First-principles data

Ag₂GeMgO₄ (I4̄, tetragonal) / an optimally tuned hybrid with spin-orbit coupling / calculated VBM–CBM gap: 3.46 eV
Dy₂O₄Sr (Pnma, orthorhombic) / HSE (remark: 4f levels left out) / calculated VBM–CBM gap: 5.23 eV
ilmenite-type GeO₃Zn / an optimally tuned hybrid with spin-orbit coupling / calculated VBM–CBM gap: 5.26 eV
SnTe₅ (P2/m, monoclinic) / HSE / crystallographic density Dx: 6.46 g/cc / E_compound − E_competing phases: 78 meV/atom
B₂CrO₆Sc (R3̄, rhombohedral) / r²SCAN / formation energy from the elements: -2.90 eV/atom
AgInTe₃Zn (I4̄2d, tetragonal), (105)-oriented surface / r²SCAN (remark: perhaps lowered by a distortion) / E_surf: 0.31 J m⁻²
Th2CoC (Cmcm) / r²SCAN / volume: 19.8 Å³/atom
La₂PbZn₅ (Cmcm, orthorhombic) / r²SCAN / magnetic moment per atom: 0.00 μB per atom